DFT results

orthorhombic SiS [Cmc21, #36], ultrathin sheet, 4 layers thick | HISS (remark: doubtful: this k-mesh is coarse for a metal) | electron affinity (EA): 4.6 eV
trigonal MgCd2Zn3S6 [P31m, #157], (10-10) face, 5.9 Å slab | MGGAC | electron affinity (EA): 3.2 eV
CsHg2GaSe4, (001) film, about 9 Å thick (on the ordered crystal's own axes), with Zn for the outermost Hg | HSE06 | electron affinity (EA): 3.6 eV
trigonal CeH2P2O6 [P-3m1, #164], ultrathin sheet, 1-layer slab | r²SCAN+D3(BJ) | electron affinity (EA): 5.3 eV